First-principles data

W(110) (clean surface), reaction MoO2(acac)2 → C10H13MoO6* + H* (by C-H scission; MoO2(acac)2 = bis(acetylacetonato)dioxomolybdenum) at a full inhibitor layer of aniline (bound by aniline → C6H6N* + ½ H2; 2.7 per nm²), slab cell with a surface area of 1.48 nm² by r2SCAN+rVV10 => reacting C-H distance at the transition state 1.63 Å, reacting H-W distance at the transition state 2.21 Å, reacting C-W distance at the transition state 3.60 Å
Ru(0001) (clean surface), reaction Ru(EtCp)2 → C14H17Ru* + H* (by C-H scission; Ru(EtCp)2 = bis(ethylcyclopentadienyl)ruthenium) at a full inhibitor layer of butyl(dimethylamino)dimethylsilane (bound by SiMe2(nBu)(NMe2) → SiC8H20N* + ½ H2; 1.9 per nm²), slab cell with a surface area of 1.57 nm² by r2SCAN+rVV10 (remark: an unconfirmed saddle; the inhibitors move aside, over an unknown barrier) => reacting C-H distance at the transition state 1.52 Å, reacting H-Ru distance at the transition state 1.73 Å, reacting C-Ru distance at the transition state 2.19 Å
Mo(110)-(2×1)-O (0.5 ML, threefold hollow sites), reaction Hf(NMe2)4 → C8H23HfN4* + H* (by C-H scission, on the surface's metal atoms; Hf(NMe2)4 = tetrakis(dimethylamido)hafnium) at a full inhibitor layer of butanethiol (bound by BuSH → C4H9S* + ½ H2; 5.0 per nm²), less one molecule per cell,, slab cell with a surface area of 1.82 nm² by r2SCAN+rVV10 (remark: an unconfirmed saddle; the inhibitors move aside, over an unknown barrier; the reference layer relaxed to a lower form) => reacting C-H distance at the transition state 1.79 Å, reacting H-Mo distance at the transition state 2.28 Å, reacting C-Mo distance at the transition state 3.74 Å
bare Cu(111), reaction Ru(EtCp)(NC4H4) → C11H12NRu* + H* (by C-H scission; Ru(EtCp)(NC4H4) = (ethylcyclopentadienyl)(pyrrolyl)ruthenium) at a full inhibitor layer of butanethiol (bound by BuSH → C4H9S* + ½ H2; 6.1 per nm²), less one molecule per cell,, 1.48 nm² cell by r2SCAN+rVV10 => reacting C-H distance at the transition state 1.76 Å, reacting H-Cu distance at the transition state 1.59 Å, reacting C-Cu distance at the transition state 2.20 Å
Pt(111) (clean surface), reaction Hf(NMe2)4 → C8H23HfN4* + H* (by C-H scission; Hf(NMe2)4 = tetrakis(dimethylamido)hafnium) at a full inhibitor layer of butanal (bound by butanal → C4H7O* + ½ H2; 5.4 per nm²), less one molecule per cell,, slab cell with a surface area of 1.67 nm² by r2SCAN+rVV10 (remark: the reference layer relaxed to a lower form) => reacting C-H distance at the transition state 1.63 Å, reacting H-Pt distance at the transition state 1.67 Å, reacting C-Pt distance at the transition state 3.76 Å
disordered RuO2 layer on Ru(0001), with 3.8 OH per nm² (a model of ruthenium's native oxide), reaction Ru(EtCp)2 → C14H17Ru* + H* (by C-H scission, on the surface's metal atoms; Ru(EtCp)2 = bis(ethylcyclopentadienyl)ruthenium) at a full inhibitor layer of aniline (bound by aniline + OH* → C6H6N* + H2O; 3.8 per nm²), less one molecule per cell,, 1.57 nm² cell by r2SCAN+rVV10 (remark: its electronic state is in doubt; one patch of a glass that a learned potential made; other bonds change too; the inhibitors move aside, over an unknown barrier) => reacting C-H distance at the transition state 1.29 Å, reacting H-Ru distance at the transition state 2.46 Å, reacting C-Ru distance at the transition state 2.19 Å